Computed values

Ba$_{4}$SbCl$_{5}$ (Immm, orthorhombic) / PET-OMat-S (machine-learned potential) / VRH shear modulus G: 11.10 GPa / Young's modulus E in the Hill approximation: 28.58 GPa / maximum phonon frequency at Γ (simulation cell): 170.1 cm^-1 / Poisson's ratio (Hill): 0.288 / longitudinal wave velocity of the polycrystalline aggregate: 3.224 km s⁻¹ / speed of sound (shear waves, polycrystal): 1.760 km s⁻¹
K₂ScRuO₆ (Amm2, no. 38) / MACE-MPA-0 (machine-learned potential) / VRH shear modulus G: 23.29 GPa / Young's modulus E in the Hill approximation: 59.27 GPa / Poisson's ratio (Hill): 0.272 / longitudinal wave velocity of the polycrystalline aggregate: 4.785 km s⁻¹ / speed of sound (shear waves, polycrystal): 2.677 km s⁻¹ / Debye characteristic temperature from elastic data: 349.5 K
NaLi$_{2}$YP$_{2}$ (P$\bar{3}$m1, trigonal) / MACE-MPA-0 (machine-learned potential) / VRH shear modulus G: 42.34 GPa / Young's modulus E in the Hill approximation: 99.92 GPa / elastic constant C$_{11}$: 129.6 GPa / elastic constant C$_{12}$: 32.32 GPa / elastic constant C$_{13}$: 25.95 GPa / elastic constant C$_{33}$: 66.25 GPa
CaPdP (P6$_{3}$/mmc, hexagonal) / PET-OMat-S (machine-learned potential) / VRH shear modulus G: 27.53 GPa / Young's modulus E in the Hill approximation: 73.81 GPa / elastic constant C$_{11}$: 148.0 GPa / elastic constant C$_{12}$: 102.6 GPa / elastic constant C$_{13}$: 41.24 GPa / elastic constant C$_{33}$: 86.50 GPa
KNaSb$_{2}$O$_{4}$ (C2, monoclinic) / MACE-MPA-0 (machine-learned potential) / VRH shear modulus G: 9.10 GPa / Young's modulus E in the Hill approximation: 23.18 GPa / maximum phonon frequency at Γ (simulation cell): 578.4 cm^-1 / Poisson's ratio (Hill): 0.274 / longitudinal wave velocity of the polycrystalline aggregate: 2.692 km s⁻¹ / speed of sound (shear waves, polycrystal): 1.503 km s⁻¹
MgCu$_{2}$GeSe$_{3}$Te (Cm, monoclinic) / SevenNet-l3i5 (machine-learned potential) / VRH shear modulus G: 17.41 GPa / Young's modulus E in the Hill approximation: 47.25 GPa / Poisson's ratio (Hill): 0.357 / longitudinal wave velocity of the polycrystalline aggregate: 3.981 km s⁻¹ / speed of sound (shear waves, polycrystal): 1.877 km s⁻¹ / Debye characteristic temperature from elastic data: 215.9 K
Sc$_{5}$Ga$_{3}$N$_{8}$ (Immm, orthorhombic) / PET-OMAD-S (machine-learned potential) / VRH shear modulus G: 144.0 GPa / Young's modulus E in the Hill approximation: 350.7 GPa / Poisson's ratio (Hill): 0.218 / longitudinal wave velocity of the polycrystalline aggregate: 8.639 km s⁻¹ / speed of sound (shear waves, polycrystal): 5.190 km s⁻¹ / Debye characteristic temperature from elastic data: 778.0 K
Cs$_{2}$RbTlCl$_{4}$ (I4/mmm, tetragonal) / PET-OMat-S+D3(BJ) (machine-learned potential) / VRH shear modulus G: 7.01 GPa / Young's modulus E in the Hill approximation: 18.36 GPa / elastic constant C$_{11}$: 37.50 GPa / elastic constant C$_{12}$: 5.25 GPa / elastic constant C$_{13}$: 5.49 GPa / elastic constant C$_{33}$: 37.37 GPa
RbK₄AgSb₂ (R3̄m, no. 166) / SevenNet-0+D3(BJ) (machine-learned potential) / VRH shear modulus G: 7.41 GPa / Young's modulus E in the Hill approximation: 19.35 GPa / elastic constant C$_{11}$: 28.78 GPa / elastic constant C$_{12}$: 12.26 GPa / elastic constant C$_{13}$: 9.03 GPa / elastic constant C$_{33}$: 30.60 GPa
TiCrMo (Imma) / MACE-MPA-0 (machine-learned potential) / VRH shear modulus G: 54.15 GPa / Young's modulus E in the Hill approximation: 147.6 GPa / maximum phonon frequency at Γ (simulation cell): 280.0 cm^-1 / mixing energy relative to TiCr$_{2}$ and TiMo$_{2}$ in the Fd$\bar{3}$m structure: 45.83 meV atom⁻¹ / Poisson's ratio (Hill): 0.363 / longitudinal wave velocity of the polycrystalline aggregate: 5.916 km s⁻¹
Ti$_{2}$TaPb (P4/mmm, tetragonal) / PET-OMAD-S (machine-learned potential) / VRH shear modulus G: 39.30 GPa / Young's modulus E in the Hill approximation: 105.5 GPa / elastic constant C$_{11}$: 147.1 GPa / elastic constant C$_{12}$: 122.0 GPa / elastic constant C$_{13}$: 74.22 GPa / elastic constant C$_{33}$: 169.0 GPa
BaPtGa (P6$_{3}$/mmc, hexagonal) / DFT (PBEsol) / VRH shear modulus G: 11.67 GPa / Young's modulus E in the Hill approximation: 32.97 GPa / elastic constant C$_{11}$: 102.3 GPa / elastic constant C$_{12}$: 87.30 GPa / elastic constant C$_{13}$: 40.87 GPa / elastic constant C$_{33}$: 65.84 GPa
CsKNa2S2 (P4mm) / PET-OMAD-S+D3(BJ) (machine-learned potential) / VRH shear modulus G: 12.34 GPa / Young's modulus E in the Hill approximation: 32.24 GPa / elastic constant C$_{11}$: 48.60 GPa / elastic constant C$_{12}$: 10.62 GPa / elastic constant C$_{13}$: 22.74 GPa / elastic constant C$_{33}$: 40.97 GPa
ZrPtS$_{2}$Te$_{2}$ (P3m1, trigonal) / rev-vdW-DF2 / VRH shear modulus G: 16.29 GPa / Young's modulus E in the Hill approximation: 41.71 GPa / elastic constant C$_{11}$: 88.97 GPa / elastic constant C$_{12}$: 30.02 GPa / elastic constant C$_{13}$: 13.16 GPa / elastic constant C$_{33}$: 33.43 GPa
Ba$_{4}$CuAuO$_{4}$Cl$_{2}$ (C2/m, monoclinic) / HISS / VRH shear modulus G: 16.40 GPa / Young's modulus E in the Hill approximation: 44.13 GPa / maximum phonon frequency at Γ (simulation cell): 634.4 cm^-1 / mixing energy relative to Ba$_{2}$AuO$_{2}$Cl and Ba$_{2}$CuO$_{2}$Cl in the R$\bar{3}$m structure: 0.834 meV atom⁻¹ / Poisson's ratio (Hill): 0.346 / longitudinal wave velocity of the polycrystalline aggregate: 3.670 km s⁻¹
Cd$_{5}$OS$_{4}$ (I$\bar{4}$m2, tetragonal) / SevenNet-l3i5 (machine-learned potential) / VRH shear modulus G: 15.13 GPa / Young's modulus E in the Hill approximation: 41.78 GPa / elastic constant C$_{11}$: 85.41 GPa / elastic constant C$_{12}$: 38.71 GPa / elastic constant C$_{13}$: 52.40 GPa / elastic constant C$_{33}$: 69.07 GPa